Computed values

wurtzite GaN (P63mc), Ca on Ga's site next to Si on Ga's site, charge +1, spin 1/2, about C1 symmetry, nucleus: Ga with 4 N at 1.92 to 1.98 Å, 1.98 Å from the atom with the most spin / DD-PBE0 on HSE06 geometries / e²qQ/h for ⁶⁹Ga: 24.1 MHz / N↑ − N↓ in the atom's Voronoi cell: -0.005 electrons